Relaxed structures from a DFT study of interstitial H in amorphous In-Al-Zn oxide (In:Al:Zn = 3:1:2)

They can include metastable forms and reference structures, such as a clean host or a free molecule. Learned potentials proposed many of the starting structures, and made any amorphous part.

A periodic cell (Al11HIn33O88Zn22, charge +1), relaxed in HSE06:
155
Lattice="12.4823 0 0 0 12.4823 0 0 0 12.4823" pbc="T T T"
O 0.803 0.628 0.048
O 4.705 4.542 0.005
O 1.28 9.181 0.048
O 2.085 5.454 0.154
O 0.167 3.108 0.311
Al 7.11 8.576 0.369
In 4.064 9.769 0.376
In 12.391 5.156 0.476
In 0.675 11.088 0.493
Zn 6.213 3.485 0.621
O 6.757 6.889 0.619
O 11.043 11.27 0.608
O 2.992 2.396 0.783
In 8.62 5.944 0.815
Zn 10.524 9.433 0.917
O 3.319 11.586 1.048
Al 1.297 1.972 1.053
O 6.022 9.736 1.064
Al 9.905 0.188 1.227
O 8.396 1.42 1.189
O 12.38 7.115 1.207
In 2.046 7.508 1.151
O 8.639 8.859 1.198
Zn 9.175 3.189 1.26
O 10.474 4.638 1.302
In 4.561 0.871 1.491
In 3.325 4.416 1.57
Zn 7.203 11.193 1.598
O 10.915 1.327 2.166
O 5.526 2.711 2.232
O 8.978 11.565 2.305
O 3.14 9.074 2.371
O 0.486 4.807 2.605
O 3.095 6.314 2.583
O 8.996 6.737 2.747
O 0.726 11.193 2.676
O 6.156 12.476 2.745
O 0.994 1.924 2.76
O 10.801 8.755 2.834
In 11.538 3.343 2.924
O 8.171 3.667 2.865
In 11.321 6.561 2.939
Al 9.023 8.523 2.891
In 7.435 1.698 3.111
In 2.786 11.015 3.093
O 3.531 0.513 3.305
In 12.19 0.452 3.693
O 3.2 3.764 3.67
Zn 3.89 7.87 3.668
Zn 12.131 9.853 3.694
Zn 5.206 3.672 3.87
Zn 2.463 1.911 4.139
O 10.576 4.97 4.142
In 1.845 5.377 4.133
O 8.301 9.483 4.147
In 8.321 5.171 4.242
In 9.043 11.437 4.423
O 0.185 6.886 4.515
O 6.003 5.208 4.583
In 5.027 0.343 4.737
O 8.676 0.952 4.667
O 11.497 2.284 4.695
O 11.121 11.33 4.668
O 6.217 2.15 4.857
O 5.289 8.222 5.046
O 3.402 10.865 5.127
O 2.778 7.1 5.219
O 1.153 0.701 5.286
O 0.809 9.551 5.284
Zn 7.311 8.4 5.416
Zn 9.808 2.233 5.629
O 8.295 6.753 5.567
Al 1.196 7.865 5.59
Zn 11.638 5.373 5.698
O 3.716 1.629 5.838
O 0.911 4.45 5.821
O 8.492 3.773 5.938
In 4.942 6.324 5.944
O 5.923 11.541 6.012
Zn 1.843 11.512 6.162
In 0.425 2.461 6.299
Al 7.106 2.745 6.254
Zn 11.714 10.39 6.339
In 4.766 9.831 6.417
Zn 4.003 3.285 6.67
O 8.942 11.367 6.862
O 3.593 5.095 7.12
O 10.726 8.971 7.088
O 7.019 9.332 7.124
O 0.686 7.279 7.169
O 11.033 2.075 7.307
O 10.728 5.967 7.281
O 5.888 3.361 7.353
In 8.465 5.811 7.368
H 9.552 11.907 7.396
O 7.751 1.611 7.506
O 0.317 11.477 7.523
Zn 3.371 0.874 7.65
Zn 1.683 5.592 7.616
O 6.21 6.172 7.625
In 7.059 12.086 7.608
Al 11.486 7.534 7.682
Zn 8.957 9.454 7.736
O 2.035 2.332 7.769
O 4.44 8.632 8.072
O 3.047 11.461 8.067
Zn 11.848 0.472 8.312
O 5.296 0.852 8.471
O 0.44 4.39 8.628
O 8.458 7.582 8.645
In 6.397 8.034 8.693
In 9.463 2.252 8.812
Al 6.215 2.356 8.823
O 8.983 4.454 8.82
Zn 1.35 10.562 8.942
In 4.75 5.277 8.96
O 10.167 0.27 9.199
Al 1.269 2.963 9.201
In 11.159 5.19 9.425
O 11.252 7.382 9.42
O 6.525 11.12 9.375
O 2.811 6.109 9.62
O 1.544 8.79 9.577
O 9.153 10.198 9.746
In 4.49 11.72 9.691
O 0.296 1.611 9.782
O 5.143 3.439 9.789
O 7.624 2.201 10.004
In 3.491 8.196 9.995
O 5.344 6.914 10.16
In 9.392 8.027 10.449
O 3.305 0.771 10.471
O 10.512 3.401 10.461
O 2.225 3.575 10.53
Al 7.613 10.504 10.589
O 0.28 11.265 10.58
Zn 1.52 0.304 10.701
Zn 8.647 4.395 10.725
O 4.128 10.069 10.8
In 10.626 11.341 10.793
Al 1.912 5.277 10.868
O 0.218 5.895 10.97
In 0.155 8.17 10.954
O 7.382 8.838 11.118
In 3.969 2.606 11.286
O 9.42 6.179 11.392
In 11.572 1.954 11.492
O 10.864 9.09 11.526
In 7.655 1.101 11.729
O 9.993 0.708 11.893
O 7.689 11.554 11.976
Zn 5.161 6.421 12.092
O 5.626 1.575 12.237
O 3.69 7.763 12.248
O 7.901 4.081 12.46

A periodic cell (Al11HIn33O88Zn22, charge +1), relaxed in r2SCAN:
155
Lattice="12.4823 0 0 0 12.4823 0 0 0 12.4823" pbc="T T T"
O 0.788 0.692 0.034
O 4.781 4.575 0.047
O 1.313 9.251 0.081
O 0.113 3.145 0.225
O 2.138 5.471 0.186
Al 7.224 8.706 0.206
In 4.136 9.832 0.35
In 12.428 5.181 0.504
O 6.826 7.018 0.451
In 0.763 11.179 0.544
O 11.02 11.573 0.522
Zn 6.271 3.476 0.648
In 8.669 6.013 0.739
O 2.962 2.428 0.821
O 6.2 9.987 0.82
Al 1.232 2.045 1.045
Zn 10.391 9.785 1.034
O 3.229 11.581 1.021
Zn 9.327 3.165 1.072
In 2.083 7.546 1.143
O 8.725 8.766 1.111
O 12.443 7.15 1.215
O 7.991 0.763 1.338
O 10.461 4.807 1.28
Al 9.801 0.255 1.362
In 4.528 0.862 1.523
In 3.389 4.427 1.599
Zn 7.244 11.299 1.827
O 5.539 2.721 2.256
O 3.222 9.094 2.348
O 9.175 11.269 2.34
O 10.717 1.326 2.436
O 0.408 4.779 2.634
O 3.073 6.313 2.605
O 8.919 6.702 2.745
O 0.665 11.169 2.708
O 0.883 1.944 2.761
O 8.38 3.5 2.769
Al 9.02 8.478 2.838
In 11.327 6.578 2.929
O 10.793 8.762 2.862
O 6.006 12.389 2.903
In 11.412 3.334 3.022
In 2.739 10.995 3.124
In 7.392 1.674 3.156
O 3.414 0.527 3.276
Zn 3.844 7.831 3.644
O 3.172 3.751 3.688
In 12.14 0.43 3.76
Zn 5.149 3.62 3.942
Zn 12.118 9.795 3.851
Zn 2.375 1.907 4.138
In 1.788 5.348 4.135
O 8.18 9.369 4.069
O 10.554 5.002 4.179
In 8.334 5.097 4.175
O 6.026 5.192 4.523
O 0.177 6.898 4.541
In 9.017 11.281 4.496
O 8.617 0.806 4.662
O 11.118 11.289 4.714
In 4.933 0.28 4.761
O 11.447 2.289 4.825
O 6.187 2.139 4.878
O 5.218 8.16 4.967
O 3.456 10.931 5.135
O 2.779 7.027 5.245
Zn 7.158 8.167 5.175
O 1.11 0.633 5.346
O 0.986 9.57 5.267
O 8.361 6.713 5.561
Al 1.223 7.868 5.604
Zn 9.742 2.009 5.709
O 3.654 1.636 5.771
O 0.869 4.425 5.848
Zn 11.594 5.327 5.752
O 8.472 3.748 5.892
In 4.867 6.257 5.904
O 5.984 11.511 5.984
Zn 1.687 11.329 6.135
Al 7.102 2.706 6.268
In 0.394 2.414 6.374
In 4.813 9.808 6.365
Zn 11.225 10.662 6.577
Zn 3.971 3.218 6.726
O 10.774 8.793 6.781
O 9.134 11.043 6.778
O 6.962 9.157 6.92
Zn 8.889 8.939 7.033
O 3.593 5.039 7.146
O 0.729 7.239 7.178
O 7.949 1.511 7.318
In 8.394 5.665 7.334
O 10.976 1.955 7.401
O 5.88 3.274 7.38
O 10.734 5.88 7.419
In 7.333 11.998 7.407
Zn 3.293 0.796 7.53
Zn 1.709 5.549 7.536
O 6.171 6.155 7.563
Al 11.53 7.502 7.637
O 0.138 11.449 7.622
O 2.112 2.375 7.747
O 2.943 11.441 8.042
O 4.453 8.66 8.057
O 5.195 0.852 8.383
Zn 11.839 0.497 8.476
O 8.498 7.539 8.532
H 9.426 10.678 8.463
In 6.421 8.024 8.627
O 0.541 4.415 8.653
In 9.365 2.311 8.809
O 8.381 4.243 8.79
Al 6.101 2.306 8.879
In 4.795 5.275 8.979
Zn 1.331 10.579 8.955
Al 1.397 3.001 9.212
O 6.628 11.13 9.191
O 11.342 7.538 9.393
O 9.357 10.309 9.38
In 11.349 5.315 9.527
O 1.581 8.818 9.595
In 4.527 11.726 9.581
O 2.908 6.151 9.662
O 10.431 0.635 9.847
O 0.44 1.65 9.771
O 7.529 1.89 9.901
O 5.151 3.445 9.857
In 3.537 8.227 9.982
O 5.44 6.941 10.154
O 10.485 3.572 10.28
In 9.466 8.025 10.325
Al 7.804 10.599 10.328
O 3.359 0.727 10.539
O 2.306 3.628 10.557
Zn 8.596 4.505 10.648
O 0.328 11.244 10.631
Zn 1.566 0.296 10.728
O 4.277 10.087 10.755
Al 1.992 5.332 10.898
In 10.657 11.314 10.907
O 0.306 6.003 10.993
In 0.169 8.325 11.015
O 7.598 8.972 10.953
In 11.5 2.008 11.323
In 3.978 2.582 11.343
O 9.498 6.181 11.265
O 10.783 9.213 11.55
O 8.444 11.63 11.549
In 7.705 1.098 11.769
Zn 5.197 6.441 12.076
O 3.749 7.812 12.25
O 5.644 1.552 12.277
O 9.803 1.612 12.45
O 7.93 4.089 12.416

A periodic cell (Al11HIn33O88Zn22, charge +1), relaxed in HSE06:
155
Lattice="12.4823 0 0 0 12.4823 0 0 0 12.4823" pbc="T T T"
O 0.824 0.661 0.077
O 4.778 4.602 0.075
O 1.245 9.247 0.09
O 0.128 3.13 0.213
O 2.126 5.48 0.172
Al 7.242 8.708 0.2
In 4.175 9.838 0.344
O 6.832 7.03 0.444
In 12.438 5.166 0.513
In 0.706 11.163 0.542
O 11.003 11.573 0.506
Zn 6.256 3.484 0.64
In 8.668 6.022 0.738
O 2.972 2.44 0.819
O 6.223 9.982 0.818
Zn 10.371 9.785 1.018
O 3.338 11.585 1.043
Al 1.246 2.038 1.05
Zn 9.315 3.178 1.084
In 2.075 7.564 1.134
O 8.732 8.751 1.116
O 12.46 7.117 1.246
O 7.995 0.766 1.335
O 10.469 4.811 1.274
Al 9.8 0.265 1.361
In 4.564 0.87 1.532
In 3.359 4.446 1.58
Zn 7.248 11.301 1.835
O 5.585 2.692 2.261
O 3.213 9.096 2.339
O 9.182 11.271 2.332
O 10.736 1.318 2.434
O 0.407 4.745 2.636
O 3.039 6.319 2.591
O 8.922 6.687 2.744
O 0.693 11.168 2.699
O 0.893 1.936 2.762
O 8.405 3.474 2.804
Al 9.035 8.461 2.837
In 11.325 6.559 2.925
O 10.801 8.747 2.853
O 6.026 12.388 2.927
In 11.415 3.32 3.035
In 2.772 11.009 3.091
In 7.405 1.658 3.17
O 3.444 0.533 3.28
Zn 3.817 7.828 3.643
O 3.183 3.766 3.66
In 12.16 0.425 3.751
Zn 12.137 9.79 3.832
Zn 5.163 3.607 3.921
Zn 2.394 1.912 4.125
In 1.782 5.338 4.121
O 8.202 9.357 4.066
O 10.557 4.991 4.172
In 8.344 5.074 4.185
O 6.02 5.178 4.53
O 0.165 6.873 4.54
In 9.051 11.267 4.477
O 8.619 0.774 4.667
O 11.137 11.284 4.696
In 4.937 0.287 4.77
O 11.45 2.269 4.822
O 6.196 2.125 4.889
O 5.201 8.135 4.973
O 3.454 10.906 5.11
O 2.761 6.999 5.24
Zn 7.15 8.157 5.155
O 1.115 0.631 5.337
O 0.969 9.544 5.28
O 8.334 6.681 5.564
Al 1.208 7.845 5.601
Zn 9.742 1.998 5.707
Zn 11.597 5.33 5.746
O 3.658 1.643 5.779
O 0.866 4.4 5.833
O 8.476 3.724 5.894
In 4.868 6.233 5.899
O 5.923 11.534 6.047
Zn 1.692 11.318 6.123
Al 7.113 2.683 6.28
In 4.806 9.797 6.349
In 0.39 2.393 6.364
Zn 11.244 10.635 6.558
Zn 4.009 3.21 6.745
O 10.769 8.778 6.787
O 9.131 11.027 6.757
O 6.952 9.146 6.896
Zn 8.884 8.943 7.038
O 3.601 5.032 7.155
O 0.716 7.221 7.173
O 7.96 1.486 7.327
In 8.379 5.667 7.341
O 10.983 1.964 7.408
O 5.904 3.263 7.392
O 10.732 5.87 7.42
In 7.351 11.979 7.389
Zn 3.287 0.81 7.545
Zn 1.7 5.519 7.491
O 6.147 6.151 7.569
Al 11.521 7.489 7.635
O 0.12 11.457 7.62
O 2.072 2.365 7.749
O 4.453 8.695 8.061
O 2.927 11.458 8.052
O 5.163 0.889 8.431
H 9.426 10.692 8.449
Zn 11.839 0.509 8.495
O 8.476 7.546 8.533
In 6.401 8.02 8.598
O 0.56 4.437 8.677
In 9.362 2.323 8.803
O 8.401 4.255 8.787
Al 6.097 2.322 8.905
In 4.771 5.299 8.999
Zn 1.313 10.592 8.956
Al 1.391 3.005 9.219
O 6.633 11.157 9.181
O 11.328 7.523 9.39
O 9.355 10.331 9.364
In 11.36 5.317 9.517
O 1.576 8.833 9.612
In 4.518 11.734 9.577
O 2.914 6.174 9.69
O 0.43 1.671 9.801
O 10.425 0.659 9.859
O 7.535 1.928 9.918
O 5.146 3.473 9.867
In 3.533 8.25 9.982
O 5.432 6.97 10.145
O 10.486 3.592 10.27
In 9.455 8.025 10.316
Al 7.804 10.611 10.313
O 2.319 3.636 10.548
O 3.357 0.722 10.559
O 0.306 11.27 10.626
Zn 8.6 4.516 10.655
Zn 1.556 0.32 10.758
O 4.277 10.102 10.752
Al 1.975 5.337 10.887
In 10.645 11.326 10.895
O 0.289 6.007 11.003
In 0.154 8.325 10.997
O 7.617 8.992 10.955
In 11.478 2.039 11.32
In 3.974 2.573 11.336
O 9.468 6.204 11.273
O 10.775 9.222 11.519
O 8.441 11.648 11.526
In 7.709 1.103 11.768
Zn 5.191 6.467 12.078
O 5.653 1.571 12.274
O 3.735 7.843 12.251
O 7.93 4.107 12.434
O 9.803 1.624 12.456

A periodic cell (Al11HIn33O88Zn22, charge +1), relaxed in r2SCAN:
155
Lattice="12.4823 0 0 0 12.4823 0 0 0 12.4823" pbc="T T T"
O 0.77 0.668 0.002
O 1.362 9.206 0.08
O 0.073 3.116 0.234
O 4.87 4.579 0.176
O 2.169 5.443 0.184
Al 7.196 8.69 0.261
In 4.117 9.824 0.365
O 10.954 11.591 0.359
In 12.456 5.154 0.507
O 6.836 6.983 0.493
In 0.807 11.146 0.514
In 8.706 6.028 0.727
O 2.934 2.415 0.81
O 6.175 9.968 0.886
Al 1.213 2.016 1.021
Zn 10.39 9.826 1.039
O 3.138 11.543 1.017
Zn 9.378 3.2 1.084
Zn 6.418 3.843 1.09
O 8.73 8.765 1.106
O 12.471 7.118 1.22
In 2.116 7.518 1.173
Al 9.775 0.283 1.279
O 7.944 0.766 1.315
O 10.464 4.823 1.271
In 4.477 0.818 1.525
In 3.374 4.39 1.627
Zn 7.222 11.284 1.875
O 5.455 2.663 2.269
O 9.188 11.292 2.273
O 10.695 1.354 2.38
O 3.236 9.072 2.375
O 8.061 3.656 2.561
O 0.451 4.768 2.627
O 3.104 6.291 2.63
O 0.866 1.91 2.741
O 8.944 6.699 2.737
O 0.621 11.149 2.67
Al 9.013 8.476 2.834
In 11.313 6.566 2.915
O 10.786 8.758 2.852
O 5.978 12.374 2.913
In 11.507 3.304 3.027
In 7.335 1.669 3.136
In 2.685 10.951 3.15
O 3.378 0.482 3.279
In 12.107 0.407 3.733
O 3.126 3.708 3.709
Zn 3.892 7.834 3.681
Zn 12.094 9.78 3.854
Zn 5.08 3.554 3.996
O 8.139 9.407 4.005
O 10.535 4.944 4.132
Zn 2.352 1.866 4.152
In 8.278 5.104 4.151
In 1.802 5.352 4.155
O 5.971 5.15 4.5
O 0.149 6.88 4.543
In 9.007 11.303 4.458
O 8.64 0.853 4.556
O 11.113 11.286 4.693
In 4.901 0.245 4.77
O 11.444 2.251 4.818
O 6.17 2.109 4.885
O 5.263 8.176 5.024
O 3.441 10.915 5.143
O 2.773 7.033 5.242
O 0.997 9.562 5.222
O 1.093 0.615 5.324
Zn 7.266 8.287 5.306
O 8.316 6.689 5.517
Al 1.211 7.864 5.592
Zn 9.719 2.017 5.688
Zn 11.567 5.33 5.717
O 3.644 1.614 5.79
O 8.462 3.72 5.815
O 0.843 4.412 5.838
In 4.901 6.265 5.906
O 5.971 11.502 5.989
Zn 1.675 11.325 6.13
Al 7.091 2.711 6.259
In 0.389 2.396 6.371
In 4.796 9.819 6.418
Zn 11.169 10.733 6.596
O 9.115 11.16 6.633
Zn 3.944 3.212 6.726
O 10.768 8.866 6.884
O 7.015 9.226 7.01
O 3.591 5.041 7.136
O 0.72 7.244 7.168
O 7.957 1.519 7.298
In 8.43 5.749 7.327
O 10.963 1.939 7.398
O 5.869 3.282 7.376
O 10.737 5.899 7.386
In 7.334 11.993 7.407
Zn 1.7 5.548 7.521
Zn 8.962 9.288 7.478
Zn 3.312 0.782 7.58
O 6.186 6.155 7.57
O 0.154 11.443 7.635
O 2.095 2.348 7.746
Al 11.524 7.528 7.65
O 3.008 11.391 8.017
O 4.448 8.609 8.067
O 5.244 0.837 8.376
Zn 11.808 0.486 8.46
O 8.492 7.538 8.596
In 6.423 8.02 8.641
O 8.431 4.282 8.737
O 0.558 4.402 8.652
In 9.359 2.333 8.783
Al 6.096 2.317 8.87
Zn 1.416 10.52 8.915
In 4.805 5.273 8.969
Al 1.393 2.973 9.219
O 6.611 11.062 9.155
O 11.345 7.485 9.413
In 11.347 5.291 9.496
O 9.384 10.164 9.47
O 1.592 8.755 9.585
In 4.567 11.743 9.621
O 2.929 6.125 9.684
O 0.387 1.642 9.758
O 10.391 0.539 9.883
O 7.533 1.946 9.889
O 5.156 3.447 9.874
In 3.556 8.211 10.003
O 5.457 6.923 10.174
O 10.484 3.549 10.262
Al 7.839 10.577 10.261
O 3.316 0.805 10.365
In 9.475 8.07 10.371
O 2.306 3.589 10.571
Zn 8.581 4.531 10.604
O 0.471 11.19 10.607
Zn 1.572 0.32 10.7
In 10.868 11.092 10.728
H 8.966 12.474 10.674
O 4.235 10.104 10.774
Al 2.007 5.293 10.898
O 0.317 5.946 10.995
In 0.229 8.205 11.038
O 7.562 9.037 11.047
In 11.466 1.959 11.326
O 9.463 6.187 11.264
O 8.341 11.962 11.26
In 4.004 2.57 11.367
O 10.892 9.117 11.63
In 7.523 1.487 11.884
Zn 5.202 6.425 12.088
O 5.468 1.275 12.198
O 7.915 3.954 12.331
O 3.775 7.797 12.266
O 9.749 1.656 12.432

A periodic cell (Al11HIn33O88Zn22, charge +1), relaxed in HSE06:
155
Lattice="12.4823 0 0 0 12.4823 0 0 0 12.4823" pbc="T T T"
O 0.788 0.649 0.056
O 4.751 4.61 0.095
O 1.295 9.224 0.088
O 0.08 3.107 0.227
O 2.126 5.466 0.176
Al 7.206 8.7 0.248
In 4.152 9.842 0.35
O 10.947 11.574 0.349
In 12.445 5.148 0.514
O 6.811 7.012 0.475
In 0.731 11.14 0.521
In 8.658 6.025 0.737
O 2.934 2.435 0.819
Zn 6.237 3.604 0.768
O 6.196 9.98 0.873
Al 1.215 2.02 1.041
Zn 10.368 9.804 1.03
O 3.277 11.578 1.04
Zn 9.356 3.218 1.12
O 8.728 8.738 1.109
O 12.481 7.102 1.246
In 2.096 7.554 1.167
Al 9.793 0.27 1.298
O 7.961 0.716 1.305
O 10.466 4.848 1.265
In 4.508 0.869 1.539
In 3.326 4.429 1.604
Zn 7.227 11.283 1.892
O 5.526 2.69 2.283
O 9.21 11.266 2.271
O 10.74 1.313 2.386
O 3.233 9.089 2.36
O 0.443 4.731 2.625
O 3.066 6.313 2.61
O 8.284 3.515 2.731
O 8.921 6.672 2.741
O 0.67 11.146 2.668
O 0.877 1.917 2.757
Al 9.017 8.443 2.832
In 11.31 6.546 2.91
O 10.786 8.731 2.855
O 5.992 12.395 2.923
In 11.485 3.293 3.046
In 7.372 1.656 3.148
In 2.744 10.988 3.107
O 3.411 0.516 3.288
In 12.146 0.399 3.734
O 3.152 3.746 3.677
Zn 3.866 7.838 3.672
Zn 12.126 9.763 3.835
Zn 5.124 3.585 3.961
O 8.151 9.385 3.996
Zn 2.373 1.899 4.142
O 10.561 4.952 4.143
In 1.79 5.347 4.135
In 8.319 5.057 4.178
In 9.062 11.264 4.433
O 5.995 5.152 4.536
O 0.159 6.865 4.532
O 8.626 0.784 4.584
O 11.151 11.271 4.673
In 4.913 0.278 4.777
O 11.444 2.23 4.819
O 6.182 2.105 4.892
O 5.251 8.156 5.018
O 3.444 10.906 5.116
O 2.769 7.008 5.239
O 1.105 0.618 5.326
Zn 7.264 8.25 5.281
O 0.984 9.536 5.253
O 8.31 6.649 5.531
Al 1.207 7.841 5.595
Zn 9.716 1.991 5.67
Zn 11.584 5.339 5.727
O 3.645 1.647 5.79
O 0.849 4.386 5.822
O 8.484 3.679 5.853
In 4.896 6.25 5.902
Zn 1.674 11.311 6.112
O 5.904 11.544 6.058
Al 7.108 2.674 6.271
In 0.378 2.378 6.364
In 4.804 9.809 6.373
Zn 11.199 10.685 6.572
O 9.137 11.108 6.598
Zn 4.012 3.22 6.738
O 10.774 8.829 6.872
O 7.014 9.221 6.978
O 3.598 5.037 7.149
O 0.713 7.213 7.164
O 7.95 1.476 7.325
In 8.412 5.751 7.346
O 10.964 1.938 7.412
O 5.908 3.273 7.386
O 10.73 5.888 7.397
In 7.39 11.941 7.358
Zn 1.687 5.506 7.483
Zn 8.971 9.251 7.462
Zn 3.287 0.805 7.557
O 6.154 6.165 7.579
O 0.127 11.446 7.637
Al 11.523 7.505 7.653
O 2.036 2.33 7.759
O 2.962 11.436 8.043
O 4.445 8.676 8.063
O 5.155 0.898 8.442
Zn 11.802 0.491 8.484
O 8.46 7.546 8.599
In 6.397 8.031 8.606
O 0.533 4.413 8.654
In 9.348 2.357 8.764
O 8.454 4.305 8.754
Al 6.08 2.334 8.895
Zn 1.381 10.538 8.921
In 4.772 5.31 8.989
O 6.627 11.102 9.126
Al 1.346 2.981 9.218
O 11.328 7.474 9.412
O 9.396 10.159 9.448
In 11.333 5.291 9.494
O 1.578 8.773 9.603
In 4.544 11.73 9.578
O 2.918 6.149 9.708
O 0.382 1.64 9.801
O 10.377 0.543 9.904
O 7.533 2.005 9.91
O 5.127 3.484 9.861
In 3.542 8.239 9.994
O 5.429 6.973 10.155
Al 7.848 10.573 10.217
O 10.477 3.551 10.261
In 9.46 8.063 10.365
O 3.374 0.732 10.553
O 2.275 3.603 10.553
Zn 8.582 4.532 10.634
O 0.45 11.222 10.607
H 9.017 12.457 10.605
Zn 1.582 0.341 10.75
In 10.866 11.081 10.716
O 4.258 10.108 10.759
Al 1.98 5.307 10.895
O 0.287 5.95 10.998
In 0.213 8.199 11.028
O 7.58 9.06 11.043
O 8.374 11.96 11.194
In 11.447 1.978 11.334
In 3.958 2.595 11.338
O 9.422 6.207 11.28
O 10.882 9.115 11.607
In 7.604 1.403 11.856
Zn 5.174 6.468 12.083
O 5.573 1.596 12.304
O 3.739 7.839 12.262
O 7.905 4.033 12.403
O 9.751 1.671 12.458

A periodic cell (Al11HIn33O88Zn22, charge -1), relaxed in r2SCAN:
155
Lattice="12.4823 0 0 0 12.4823 0 0 0 12.4823" pbc="T T T"
O 4.766 4.538 0.02
O 0.088 3.154 0.141
O 1.382 9.23 0.054
O 2.125 5.467 0.233
Al 7.16 8.672 0.224
In 4.087 9.794 0.38
In 0.716 11.153 0.438
O 10.989 11.569 0.409
In 12.403 5.182 0.481
O 6.775 6.987 0.516
Zn 6.273 3.459 0.622
In 8.629 5.984 0.736
O 2.949 2.407 0.779
O 6.153 9.957 0.864
Al 1.211 2.052 0.954
Zn 9.291 3.128 1.033
Zn 10.349 9.795 1.003
O 3.192 11.564 1.014
O 8.681 8.761 1.09
O 12.43 7.157 1.197
In 2.082 7.522 1.177
Al 9.764 0.233 1.253
O 7.957 0.749 1.308
O 10.449 4.759 1.274
In 4.47 0.845 1.476
In 3.393 4.39 1.592
Zn 7.22 11.282 1.815
O 5.48 2.729 2.221
O 10.653 1.326 2.324
O 9.171 11.26 2.276
O 3.201 9.091 2.374
O 0.39 4.813 2.609
O 3.124 6.303 2.622
O 0.59 11.125 2.588
O 0.819 1.975 2.658
O 8.294 3.522 2.705
O 8.892 6.69 2.722
Al 8.956 8.468 2.819
O 10.729 8.748 2.838
In 11.398 3.352 2.947
In 11.288 6.584 2.902
O 5.969 12.381 2.879
In 7.32 1.687 3.103
In 2.645 11.008 3.103
O 3.375 0.54 3.242
In 12.07 0.405 3.595
O 3.12 3.711 3.67
Zn 3.876 7.878 3.692
Zn 12.055 9.786 3.801
Zn 5.089 3.63 3.921
O 8.104 9.393 4.017
Zn 2.286 1.89 4.11
In 1.791 5.37 4.104
O 10.514 5.003 4.152
In 8.274 5.098 4.153
In 8.995 11.291 4.439
O 5.975 5.196 4.491
O 0.137 6.926 4.501
O 8.497 0.809 4.614
In 4.878 0.263 4.714
O 11.346 2.252 4.698
O 11.091 11.292 4.656
O 6.093 2.135 4.845
O 1.073 0.534 5.085
O 5.246 8.241 5.057
O 3.39 10.932 5.11
O 2.76 7.08 5.217
O 0.957 9.571 5.162
Zn 7.252 8.32 5.377
O 8.29 6.695 5.532
Zn 9.645 2.021 5.594
Al 1.191 7.887 5.554
Zn 11.582 5.361 5.702
O 3.579 1.605 5.817
O 8.415 3.694 5.822
O 0.851 4.475 5.791
In 4.907 6.315 5.907
Zn 1.569 11.343 5.987
O 5.787 11.594 6.141
Al 7.036 2.686 6.226
In 0.216 2.356 6.265
In 4.666 9.855 6.482
Zn 11.164 10.762 6.569
O 9.108 11.168 6.617
Zn 4.026 3.243 6.678
O 10.774 8.887 6.867
O 3.604 5.084 7.093
O 0.714 7.274 7.138
O 7.017 9.308 7.078
O 10.715 1.885 7.291
O 5.854 3.321 7.347
In 8.414 5.718 7.33
O 7.696 1.522 7.421
H 2.064 2.221 7.405
Zn 1.697 5.548 7.406
O 10.749 5.903 7.387
In 7.324 11.918 7.437
Zn 3.619 0.6 7.471
Zn 8.983 9.297 7.517
O 6.198 6.172 7.564
Al 11.521 7.544 7.632
O 0.209 11.462 7.554
O 2.702 2.426 8.145
O 4.454 8.54 8.063
O 3.132 11.316 8.083
Zn 11.876 0.591 8.337
O 5.261 0.838 8.523
O 0.639 4.428 8.633
O 8.512 7.504 8.577
O 8.37 4.253 8.749
In 6.448 8.017 8.675
Al 6.212 2.304 8.816
In 9.33 2.301 8.78
In 4.819 5.25 8.948
Zn 1.388 10.55 8.884
Al 1.461 3.041 9.267
O 6.652 11.143 9.279
O 11.36 7.503 9.395
O 9.341 10.114 9.428
In 11.409 5.305 9.472
O 1.612 8.793 9.567
O 0.487 1.665 9.694
O 2.96 6.115 9.714
In 4.593 11.712 9.721
O 10.505 0.609 9.79
O 5.229 3.434 9.834
O 7.584 1.972 9.955
In 3.558 8.184 10
O 10.516 3.578 10.218
O 5.471 6.89 10.166
Al 7.857 10.516 10.341
In 9.483 8.043 10.366
Zn 8.616 4.514 10.61
O 0.361 11.201 10.575
Zn 1.561 0.285 10.659
O 3.38 0.646 10.684
O 2.302 3.622 10.66
O 4.304 10.019 10.798
In 10.659 11.224 10.759
Al 2.028 5.333 10.947
O 0.338 5.991 10.985
In 0.214 8.292 11.001
O 7.506 8.909 10.979
In 11.488 1.962 11.262
In 4.024 2.566 11.288
O 9.482 6.185 11.296
O 10.86 9.161 11.6
O 8.452 11.587 11.562
In 7.678 1.034 11.733
Zn 5.192 6.401 12.069
O 5.646 1.525 12.269
O 3.747 7.762 12.274
O 0.747 0.692 12.44
O 9.757 1.606 12.369
O 7.916 4.094 12.379
